First-principles data

According to DFT-PBE, GeSnO$_3$ (Amm2) (P = 2.5 GPa) has a lattice constant a of 3.979 Å, a lattice constant b of 5.785 Å, a lattice constant c of 5.852 Å, a density of 5.901 g/cm³, a mean distance to the nearest neighbour of 1.976 Å and a shortest distance from Sn to its first shell of neighbours of 2.003 Å.
According to DFT-PBEsol, VOSe (Cmmm) (uniaxial [100] strain of -3.6%) has a lattice constant a of 6.181 Å, a lattice constant b of 8.914 Å, a lattice constant c of 2.984 Å, a density of 5.895 g/cm³, a mean distance to the nearest neighbour of 2.073 Å and a shortest distance from Se to its first shell of neighbours of 2.441 Å.